DFT results

compound & symmetry & system & theory & ⁶⁹Ga nuclear quadrupole coupling eQV_zz/h [MHz] & integrated spin magnetization in the atom's Voronoi volume [electrons] \\
\hline
wurtzite GaN & P63mc & Fe on Ga's site next to interstitial N, charge 0, spin 2, about Cs symmetry, nucleus: Ga with 4 N at 1.86 to 1.92 Å, 3.49 Å from the atom with the most spin & PBEsol on HSE06 geometries & 24.2 & 0.006 \\